Computed values

Ba<sub>2</sub>ScGaO<sub>5</sub> [Imma], temperature: 600 K | DFT-r2SCAN | κ<sub>lat</sub>: 1.8 W/(m·K) | lattice thermal conductivity without isotope scattering: 1.8 W/(m·K) | lattice thermal conductivity at a crystallite size of 100 nm: 1.6 W/(m·K) | lattice thermal diffusivity: 0.69 mm²/s | volumetric heat capacity at constant volume: 2.57 MJ/(m³ K) | heat-capacity-weighted relative anharmonic linewidth (% of phonon frequency): 7.8
SrZn<sub>2</sub>As<sub>2</sub> [P-3m1], temperature: 300 K | DFT-r2SCAN | κ<sub>lat</sub>: 5.0 W/(m·K) | lattice thermal conductivity without isotope scattering: 5.1 W/(m·K) | lattice thermal conductivity at a crystallite size of 100 nm: 3.3 W/(m·K) | lattice thermal diffusivity: 2.8 mm²/s | volumetric heat capacity at constant volume: 1.78 MJ/(m³ K) | heat-capacity-weighted relative anharmonic linewidth (% of phonon frequency): 2.1
Ca<sub>2</sub>ScTaO<sub>6</sub> [P2<sub>1</sub>/m], temperature: 300 K | DFT-r2SCAN | lattice thermal conductivity along the a axis: 3.9 W/(m·K) | lattice thermal conductivity along the b axis: 4.9 W/(m·K) | lattice part of the thermal conductivity along c: 3.7 W/(m·K)
Ca<sub>2</sub>HoTaO<sub>6</sub> [P2<sub>1</sub>/c], temperature: 300 K | DFT-r2SCAN | κ<sub>lat</sub>: 3.1 W/(m·K) | lattice thermal conductivity without isotope scattering: 3.1 W/(m·K) | lattice thermal conductivity at a crystallite size of 100 nm: 2.4 W/(m·K) | lattice thermal diffusivity: 1.2 mm²/s | volumetric heat capacity at constant volume: 2.56 MJ/(m³ K) | heat-capacity-weighted relative anharmonic linewidth (% of phonon frequency): 3.2